Simulation summary

Crystal & Space group & System & Method & Remark & Result \\
\hline
Hg7Se2Te5 & No. 8 & neutral V_Hg center (site 7 of 7), 42-site supercell, all Δμ = 0 relative to the elemental phases & r2SCAN+rVV10 & - & formation enthalpy 1.49 eV \\
NbV2Cr & No. 12 & - & RPA@r2SCAN & doubtful: it includes the strain energy of another functional's geometry & mixing enthalpy with respect to Immm V3Cr and Immm Nb3Cr 24.57 meV per atom \\
Sc2Cu2Sn & P4/mbm & (100) surface, 3.5 Å film & HSE06 & - & DOS within ~0.2 eV of E_F 0.669 states/eV per atom \\
SnClBr & No. 62 & neutral H_i center, 24-site supercell, all Δμ = 0 relative to the elemental phases & LDA & doubtful: it includes the strain energy of another functional's geometry & formation enthalpy 1.64 eV \\